{"compound": "Sc2SnO4", "space_group": "#62", "method": "r2SCAN+rVV10", "volume per atom [Å³/atom]": 12.7}